First-principles data

1. monoclinic hafnium oxide [#14], Ta_i defect, charge +1, atom: Ta with 7 O at 2.08 to 2.40 Å and 3 Hf at 2.57 to 2.83 Å, part of the defect: PBEsol ΔSCF on r2SCAN geometries (remark: such values missed their lab check, which had only other elements; the frozen core may make Ta's shifts 10 to 20% too large) core-level Ta 4f binding-energy shift (relative to Ta on Hf's site at charge +1) -3.72 eV
2. 4H-SiC [P63mc], interstitial Ta, 4H polytype, charge +1, atom: Ta with 6 C at 2.12 to 2.47 Å and 6 Si at 2.26 to 2.65 Å, part of the defect: PBEsol ΔSCF on r2SCAN geometries (remark: such values missed their lab check, which had only other elements; the frozen core may make Ta's shifts 10 to 20% too large) core-level Ta 4f binding-energy shift (relative to Ta on Si's site at charge +1) -2.27 eV
3. silicon-I, Ta_Si defect, charge +1, atom: Ta with 7 Si at 2.46 to 3.17 Å, part of the defect: HSE06 ΔSCF on r2SCAN geometries (remark: such values missed their lab check, which had only other elements; one k-point can split like atoms by about 0.3 eV; the frozen core may make Ta's shifts 10 to 20% too large) core-level Ta 4f binding-energy shift (relative to interstitial Ta at charge -1) 2.31 eV
4. rutile SnO2 [P42/mnm], Ga on Sn's site next to Ta on Sn's site, charge 0, atom: Ta with 6 O at 1.93 to 2.06 Å, part of the defect: PBEsol ΔSCF on r2SCAN geometries (remark: such values missed their lab check, which had only other elements; the frozen core may make Ta's shifts 10 to 20% too large) core-level Ta 4f binding-energy shift (relative to Ta on Sn's site at charge +1) -0.52 eV